First-principles data

compound	case	functional	remark	activation energy from the local Arrhenius slope for gaseous product desorption at 250 °C [eV]	lg(k_des/s⁻¹) for gaseous product desorption, T = 250 °C
methylated amorphous SiO2 (a model of SiOCH), with 2.8 Si-CH3 and 1.4 OH per nm²	reaction OH* + BuNH2 → C4H10N* + H2O (BuNH2 = butylamine), 1.45 nm² cell, gas at 10 Pa	transition-state theory on optB88-vdW//r²SCAN+rVV10	not checked against measurements; one patch of a glass that a learned potential made; the slab may have a lower form	0.33	11.8